First-principles data

Within r2SCAN-D4/SMD//B3LYP-D4, the aqueous cleavage of the Si-O bond of Si-OH at a corner of the cage Si4O6, whose other corners bear H (a cluster model of SiO2) by water (helped by H3PO4) (3 further explicit waters, etchant at 1 mol/L, associative path) (remark: this method missed its lab check; a structure keeps a stray imaginary mode) is found to have a free energy of intermediate 2 (an adduct) with respect to the isolated reactants at 25 °C of 48.2 kJ mol⁻¹. Within ωB97M-V/SMD//B3LYP-D4, the aqueous reaction Si(NHSiH3)(OH)2-NHSiH3 + HF + H3O⁺ (Si–N cleavage, silicon nitride cluster model) (3 further explicit waters, etchant at 1 mol/L, its parts already together, associative path) (remark: this method missed its lab check) is found to have a free energy of intermediate 2 (an adduct) with respect to the isolated reactants at 25 °C of -20.1 kJ mol⁻¹, a G_rel of the 2nd TS (H transfer, 25 °C, reference: reactants at infinite separation) of -13.7 kJ mol⁻¹ and a G_rel of the 3rd intermediate (adduct, T = 25 °C, zero at isolated reactants) of -48.2 kJ mol⁻¹. Within PBE0-D3(BJ)/SMD//B3LYP-D4, the scission by HF(aq) with HCl(aq) of the Si–N bond in the Si(NHSiH3)2(OH)-NHSiH3 cluster model of SiN_x (3 further explicit waters, etchant at 1 mol/L, its parts already together, associative path) (remark: this method missed its lab check) is found to have a free energy of intermediate 2 (an adduct) with respect to the isolated reactants at 25 °C of -9.7 kJ mol⁻¹ and a G_rel of the 3rd intermediate (adduct, T = 25 °C, zero at isolated reactants) of -28.6 kJ mol⁻¹.